DFT results

MgBeSe2 (Cm), Cl substituting for Se (next to 1 Be), 1 in 24 | r²SCAN+D3(BJ)-ATM | cell spin magnetic moment: 1 μ_B | max. atomic spin moment m_s: 0.187 μ_B
Mg₄Hf₄Sb₃As (Amm2) | DFT (r2SCAN) | crystallographic density D_x: 7.774 g/cm^3 | mean nearest-neighbour (NN) spacing: 2.859 Å | a: 6.044 Å | b: 6.060 Å | c: 14.60 Å | Sb–neighbour distance averaged over the 9 closest atoms: 3.008 Å
Ti3CrN4 (Pmmm) | PBEsol+DMFT | largest screened d-shell local moment in the paramagnetic phase: 1.661 μ_B | maximum instantaneous local moment of a d shell: 2.311 μ_B
Fe₃B(010) surface (Pnma), 13.0 Å film | DFT-PBEsol | net magnetic moment μ: 1.43 Bohr magnetons per atom
TiV2Ir (F-43m), neutral Ti-on-V antisite (next to 4 Ir and 4 V), 32-atom cell, from the pure elements | DFT-PBEsol | energy of formation: -0.18 eV
CaTi₂Ir₃(101) surface (P4/mmm), 8.7 Å film | hybrid DFT (HSE06) | calculated E_g: 0.00 eV
HfTaN₂ (P3̄m1), substitutional Ti on the Hf site, 1 in 9 | DFT-PBEsol | substitutional energy: -0.35 eV
V8W (I4/mmm), (101) surface, 11.3 Å film | WC | electronic DOS in a window of about ±0.2 eV centered on the Fermi energy: 1.320 states/eV per atom
AuGaSe2 (P42/m), neutral Au-on-Se antisite, 32-atom cell, from the pure elements | PBEsol+D3(BJ) (remark: doubtful: it includes the strain energy of another functional's geometry) | energy of formation: 2.51 eV
Y₂RuNi (P4/mmm), substitutional La on the Y site, 1 in 16 | DFT-PBEsol | substitutional energy: 0.47 eV
U₂PN₂(101̄1) surface (P3̄m1), 5.8 Å film | PBEsol+SOC | E_surf: 2.07 J m⁻²
BaAg₂GeS₄ (I222), neutral Ge monovacancy, 32-atom cell | DFT (r2SCAN) | calculated maximum bandgap in the neighbourhood of the Fermi energy: 1.078 eV | calculated highest occupied to lowest unoccupied eigenvalue gap: 0.000 eV; vs measured: undoped BaAg2GeS4 (tetragonal, I-42m): band gap 2.12 eV